amorphous Ga-Zn oxide (Ga:Zn = 1:2), O atom (neighbours Ga at 1.86 Å (which has 4 O), Zn at 1.93 Å (4 O), Zn at 1.95 Å (4 O)), defect-free, quenched sample 4, 1 eV broadening, energy scale calibrated to ZnO's measured peak by r2SCAN with a full core hole (remark: such values missed their lab check; a learned potential made the glass) -> oxygen K-edge XAS onset (0.25 Mb cross-section threshold) 532.31 eV, O K-edge XAS centroid (528–548 eV) 538.52 eV, energy position of peak 1 of 3 in the O K-edge X-ray absorption near-edge structure 534.0 eV, position of the 2nd of 3 oxygen K-edge absorption peaks 537.8 eV, E_peak (O K-edge absorption, peak 3 of 3) 543.2 eV
amorphous oxide with a metal composition of In:Ga:Zn = 1:4:1, Zn atom (with a share of the trapped electrons; neighbours O at 1.95, 1.98 and 2.02 Å; nearest metal In at 2.63 Å; 2.2 Å from the defect) at an O vacancy holding one H (charge -1; as H on metal; the missing O was bonded to 1 In, 1 Ga and 1 Zn; nearest metals Ga at 1.7 Å, In at 2.0 Å, Zn at 2.2 Å, Ga at 3.2 Å and Ga at 3.7 Å) by HSE06 ΔSCF on r2SCAN geometries (remark: not checked against measurements; a learned potential made the glass; metals trap two of the electrons, and in HSE06 such forms are almost never as stable as charge +1; without the cell's charged background, about 0.2 eV higher per unit of positive charge) -> Zn 2p BE shift vs. mean Zn BE of the defect-free film -0.06 eV
amorphous gallium zinc oxide with an atomic Ga:Zn ratio of 2:1, O atom (of a hydroxyl; neighbours Ga at 1.93 Å (which has 5 O), Zn at 2.08 Å (5 O), Zn at 2.16 Å (5 O); H at 0.973 Å; 0.97 Å from the defect) at interstitial H (charge +1; as a hydroxyl; nearest metals Zn at 2.4 Å, Ga at 2.4 Å, Ga at 2.5 Å, Zn at 2.6 Å and Ga at 2.7 Å), broadening of 1 eV, energy axis shifted so the ZnO peak matches experiment by r2SCAN with half a core hole (remark: not checked against measurements; a learned potential made the glass) -> O K-edge absorption intensity at the top of peak 1 of 2 (as a cross section) 1.25 Mb, O K-edge XAS intensity at the top of peak 2 of 2 (as a cross section) 1.42 Mb
amorphous Ga-Zn oxide (Ga:Zn = 5:1), Ga atom (bonded to 4 O; 3.56 Å from the defect) at interstitial H (charge -1; as a hydroxyl; nearest metals Ga at 2.4 Å, Ga at 2.6 Å, Ga at 2.7 Å, Zn at 3.0 Å and Ga at 3.2 Å) by DFT (r2SCAN) (remark: such values missed their lab check; a learned potential made the glass; metals trap two of the electrons; the sign means little, as η is near 1) -> ⁷¹Ga quadrupole coupling constant (C_Q) -7.2 MHz, asymmetry η_Q of the quadrupole coupling tensor 0.91
(0001)-oriented α-Al2O3 with a hydroxylated surface (15.3 bridging OH sites/nm²), band of the symmetric Si-C stretch of CH3 bonded to Si (one mode per cell) at the reacting site after the step O-H* + SiMe3Cl → O-SiMe3* + HCl, 1.4 nm² supercell by DFT (PBEsol) (remark: such values missed their lab check in r2SCAN+rVV10; the product may have lower forms; less sure, as it couples to atoms that were held) -> harmonic frequency 628 1/cm
cubic rocksalt (B1) AlN with gallium and yttrium substituting 4.17% and 4.17% of the cations, respectively, zero pressure, one Al44Ga2Y2N48 SQS by DFT (r2SCAN) (remark: not checked against measurements) -> unit-cell edge length a 4.097 Å
glassy Ga2O3, reaction Ga-O + NH3 → Ga-NH2 + H-O of one molecule with one Ga-O bond, lowest obtained in a survey of bonds of the same type by r2SCAN on r2SCAN+rVV10 geometries (remark: the same calculation in r2SCAN+rVV10 missed its lab check on reaction energies; a learned potential made the glass; the search is unsure in glasses with a metal; the attacked bond doesn't fully break; includes a lasting rearrangement of the glass) -> overall reaction energy from the free gas molecule and guest-free glass to the product (negative if downhill) -0.83 eV
C on N's site in a stack of monoclinic HfO2(010) between TiN(001) electrodes with 7.5 more O per nm², in the electrode's outer plane at interface 1, at a site bonded to 5 Ti, 9.4×10¹³ per cm² by LAK (remark: one site in one model) -> net atomic charge of C from Bader analysis -1.75 e
bare W(110), surface W atom (bonded to 10 W, and to Cl and In of the adsorbate; 0.1 Å above the adsorbate-free surface's top heavy atom) beside reacted InCl3 (split into In (on W) and 3 × Cl (on W)), coverage 0.88 per nm² by PBEsol ΔSCF on r2SCAN+rVV10 geometries (remark: its lab check passed, but had no case like this; other products may be lower) -> W 4f7/2 core-level binding energy (CLBE, Fermi-level reference, aligned to one measured peak) 31.33 eV, XPS chemical shift of W 4f7/2 from the substrate component -0.06 eV
shorted parallel-plate capacitor made of (0001)-oriented WZ Al0.67Sc0.33N and (111)-oriented, titanium-terminated TiN electrodes, 8 cation planes thick, ordered alloy with zigzag chains of the rarer cation, rock-salt TiN strained to fit the film, single domain, with 1/3 F added for each outermost cation at its top interface, at the top electrode by PBEsol with a finer k-mesh on r2SCAN+rVV10 geometries (remark: the same calculation in r2SCAN+rVV10 missed its lab check; the electrode is strained by up to 5.6%; an interface reacted; a band edge is near the Fermi level in r2SCAN+rVV10, so carriers may spill into the film; includes any change in the interface's bonding) -> n-type Schottky barrier for P away from the electrode relative to P toward it -0.92 eV
N vacancy with added H near the interface of SiO2 on the polar faces of Al0.25Ga0.75N, in Al0.25Ga0.75N, 1.3 Å from the metal-polar Al0.25Ga0.75N(0001)/SiO2 interface (no. 1) by DFT (r2SCAN) (remark: one site in one model; shallow levels aren't counted; the passivant doesn't stay bonded at the defect; includes a wider rearrangement of the stack; the defect moves or rebonds away from this site; its depth differs with its charge) -> stable charge state q at E_F = E_V (Al0.25Ga0.75N) 4 e
alpha-aluminum, substitutional S impurity by DFT (r2SCAN) (remark: the same calculation in PBEsol missed its lab check) -> Ω_rel 6.8 Å^3, minimum dE_f/dε over defect orientations for biaxial tensile strain in the (111) plane -72 meV/%, maximum dE_f/dε over defect orientations for biaxial tensile strain in the (111) plane -38 meV/%, strain derivative of the defect formation energy under uniaxial tension along [100] -13 meV/%
Ga dangling bond (two As and one O neighbours) near the interface of Al2O3 on Ga-terminated GaAs(001), 0.5 Å into the GaAs from interface 2, the lower cation-terminated (001) face of GaAs against Al2O3, total charge 0, reaction: Ga• + HCl → Ga-Cl + H by RPBE (remark: one path at one site in one model; an end point may not be fully relaxed; may include a change elsewhere in the stack; not checked against measurements) -> ΔE_rxn (separated reactants → separated products) 1.61 eV
amorphous indium gallium oxide with an atomic In:Ga ratio of 1:2, In atom (bonded to 6 O; 2.97 Å from the defect) at an O vacancy holding one H (charge -1; as H on metal; the missing O was bonded to 3 Ga; nearest metals Ga at 2.0 Å, Ga at 2.0 Å, Ga at 2.6 Å, In at 3.2 Å and Ga at 3.3 Å) by DFT (r2SCAN) (remark: such values missed their lab check, which had only other elements; a learned potential made the glass; metals trap two of the electrons, and in HSE06 such forms are almost never as stable as charge +1) -> ¹¹⁵In quadrupolar coupling constant C_Q -349 MHz, asymmetry η_Q of the quadrupole coupling tensor 0.82
bare m-HfO2(001) surface, ordered monolayer of the thiol C11H25NS (R-SH → RS* + H*, R = 11-aminoundecyl, H* on a surface anion), 2.53 molecules/nm², 2 per cell by rev-vdW-DF2 (remark: this kind of calculation missed its lab check; such tilts were far too large) -> average tilt of the tails away from the perpendicular to the surface 62.5 deg
bare TiSi2 (001) substrate (C54 phase), surface Ti atom (bonded to 8 Si, and to N of the adsorbate; 0.1 Å above the adsorbate-free surface's top heavy atom; one of 2 alike) beside intact adsorbed HfCp(NMe2)3, surface concentration Γ = 0.64 nm⁻² by RPBE ΔSCF on r2SCAN+rVV10 geometries (remark: its lab check passed, but had no case like this; the thin slab distorts; the surface is metastable, as it has a lower form; partly dissociated, with a bond stretched by over 18%; at best metastable, as a reacted form is lower) -> XPS chemical shift of Ti 2p3/2 from the substrate component 0.68 eV
clean (100) surface of silicon with buckled dimers in a p(2×2) arrangement, one impact of a neutral 25 eV C atom, θ_i = 0° from the normal, aim point 0.1 Å off the topmost Si, impact parameter b = 0.10 Å (top Si) and 1.82 Å (Si, 1.4 Å deep), T_slab = 0 K, at peak projectile force F_max by r2SCAN molecular dynamics (remark: one trajectory, not a mean) -> force on the bombarding species 96.7 eV/Å, projectile–nearest Si distance 1.09 Å, projectile depth d below the host's uppermost atom (d < 0 above it) -1.03 Å, projectile kinetic energy E_k 3.66 eV
γ-InSe (R3m) with Cd on 2% of the In sites (3.4×10²⁰ cm⁻³), bulk layered crystal, periodic array of neutral dopants, site beside 3 Se and 1 In (in its layer's upper half, along z), at the undoped r2SCAN+rVV10 lattice, site symmetry 3m, no spin-orbit coupling by r2SCAN on r2SCAN+rVV10 geometries (remark: the same calculation in HSE06 missed its lab check; another form is close in energy, and other methods may prefer it) -> computed bandgap shift of the undoped host with the same number of holes and a uniform compensating background 0.011 eV, increase in the optical gap ΔE_g,opt (undoped host, equal hole density in jellium) 0.479 eV, Drude effective mass of the pure host with as many valence-band holes on a homogeneous negative background 0.490 m0, unscreened plasma energy of the pristine host with as many holes and a uniform compensating background charge 0.978 eV
ordered Ga0.5Al0.5Sb (#115), Na-on-Ga substitution, alloy with ordered site occupancies by r2SCAN+rVV10 (remark: this charge state isn't settled) -> minimum Na–Sb interatomic distance in charge state 0 2.86 Å, off-center displacement of Na (charge state 0) 0.49 Å
OH-terminated α-cristobalite SiO2(101) with 4.9 single Si-OH groups per nm², band of the antisymmetric deformation of CH3 bonded to C (8 modes per cell) at the reacting site after the step O-SiMe3* + [AlMe2(OiPr)]2 → O-Al2Me3(OiPr)2* + SiMe4 (earlier: SiMe3(NMe2) binds at O-H and loses NMe2 as HNMe2), 1.6 nm² supercell by rev-vdW-DF2 (remark: not checked against measurements; the product may have lower forms) -> IR intensity per cell with the field normal to the surface 11 km/mol
rutile stannic oxide (#136), Ni-on-Sn substitution, charge +1, spin 1/2, about C2v symmetry, nucleus: Sn with 6 O at 2.02 to 2.30 Å, 2.3 Å from the atom with the most spin, mean of 2 alike by r2SCAN on HSE06 geometries (remark: the isotropic part lacks core polarization) -> a_iso(¹¹⁹Sn) 85.2 MHz, A_dip(¹¹⁹Sn) (A∥ = A_iso + 2A_dip) 4.66 MHz
Se-doped AlN (P63mc, 6.25% of N sites substituted, 3.0×10²¹ cm⁻³), periodic charge-neutral doping, pristine r2SCAN lattice constants, SOC not included by LAK on r2SCAN geometries (remark: not checked against measurements; the structure may be peculiar to so small a cell) -> magnetic moment per dopant atom 1 Bohr magnetons, spin magnetic moment at the Se site 0.00 Bohr magnetons, spin moment on the atoms adjacent to Se 0.23 Bohr magnetons
the reaction BOC(CH3)(CHC(CH3)(O))* → acac* + B* on Rh(100), acac: acetylacetonate by optB88-vdW//rev-vdW-DF2 (remark: the same calculation in rev-vdW-DF2 missed its lab check) -> E_a from the adsorbed reactant 1.16 eV
6-cation-layer unsupported (101) slab of anatase TiO2 (space group I41/amd), (2×1) surface supercell, unpassivated, 1 Zn_Ti + 1 V_O per 39 Å², dopants in the top cation layer by one-shot HSE06 on r2SCAN+rVV10 orbitals and geometries (remark: not checked against measurements; one-shot gaps come out too wide in this compound; the k-mesh can miss a band edge) -> E_EA at the dopant-side face 4.07 eV, electron affinity (E_vac − E_C), far face 4.24 eV, computed energy gap (counting any surface states) 4.01 eV
clean monoclinic WO3(001) surface, etch step *W + *OH + HBr(g) → *W-Br + H2O(g) (HBr turning OH into H2O; once the site has reacted with 1 HBr), surface unit cell of 1.08 nm² by RPBE//r2SCAN+rVV10 (remark: not checked against measurements; a better way to the gas may need less; a higher saddle may lie on the way; no saddle was found) -> overall activation barrier including product desorption (maximum energy increase from any state to a subsequent one) 0.47 eV
initially clean Pd(100) after adsorption of 6.6 Cl atoms per nm², surface unit cell of 1.21 nm² by RPBE//r2SCAN+rVV10 (remark: its electronic state is in doubt; r2SCAN+rVV10 missed its lab check on level shifts; r2SCAN+rVV10's magnetism here may be an artefact) -> work function Φ 5.41 eV, ΔΦ relative to the unmodified surface 0.51 eV
amorphous InGaZnO4 with 6.9 OH per nm², band of the Ga-O stretch of OH bonded to Ga (one mode per cell) at the reacting site after the step O-H* + SiMe3(NMe2) → O-SiMe3* + HNMe2, 1.2 nm² cell by r2SCAN+rVV10 (remark: such values missed their lab check in r2SCAN+rVV10; one small patch, and a learned potential made the glass; the product may have lower forms) -> harmonic frequency 623 1/cm
amorphous In-Ga-Zn oxide (In:Ga:Zn = 1:2:1), defect-free, quenched sample 5 by HSE06 ΔSCF on r2SCAN geometries (remark: such values missed their lab check; a learned potential made the glass) -> change in the site-averaged binding-energy spacing ΔE_B(O 1s − In 3d) on going from crystalline In2O3 to the sample 0.31 eV, shift in the mean binding-energy separation (O 1s minus Ga 2p) with respect to crystalline β-Ga2O3 -0.21 eV, change in the site-averaged binding-energy spacing ΔE_B(O 1s − Zn 2p) on going from crystalline ZnO to the sample -0.25 eV
reaction Al(C2H5)3* → Al(C2H5)2* + C2H5* on Al-terminated RuAl(100) precovered with 2.5 (EtCp) per nm², 1.61 nm² surface supercell by optB88-vdW//rev-vdW-DF2 (remark: the same calculation in rev-vdW-DF2 missed its lab check on clean surfaces' barriers; the barrier may be far too high, as the path may not begin at the reactant's lowest pose; the layer rearranges into a higher form than its reference, and a lower one may exist; the search may have missed a lower arrangement of the layer; no saddle, and the path may rise further) -> top of the proposed energy profile, referenced to the adsorbed reactant 0.94 eV
gaseous GeCl2I2, name: dichlorodiiodogermane by binary-encounter-Bethe (BEB) theory on Hartree-Fock orbitals with an ωB97M-V threshold (remark: this method missed its lab check) -> maximum total electron-impact ionization cross section 18.4 Å²
copper dialuminide (#140), self-supporting film (orientation (100), thickness 1.1 nm), 11 atomic layers, Al termination on both faces, as-cut d_12 = 1.09 Å to the subsurface Al layer, ordered Cl overlayer on the top face, coverage 3.5 atoms nm⁻², T = 300 K, I ∥ [001] by RPBE on rescaled r2SCAN geometries (remark: not checked against measurements; partly reconstructed from the ideal cut) -> width-normalized ballistic conductance 12.4 G₀/nm, conductance per unit cross-section in the ballistic limit 0.857 ×10¹⁵ S/m², ballistic conductance per unit area relative to bulk 0.759, fraction of bulk conductivity at the same constant scattering time 0.597, ballistic conductance ratio G/G_clean (same crystallographic direction) 0.857
rocksalt magnesia, Os-on-Mg substitution, charge +3, spin 3/2, about Oh symmetry, nucleus: Mg with 6 O at 2.03 to 2.18 Å, 3.06 Å from the atom with the most spin, mean of 12 alike by PBEsol on HSE06 geometries (remark: the isotropic part lacks core polarization) -> ²⁵Mg isotropic hyperfine coupling constant -0.92 MHz, ²⁵Mg axial hyperfine parameter b (A∥ = a + 2b) -0.20 MHz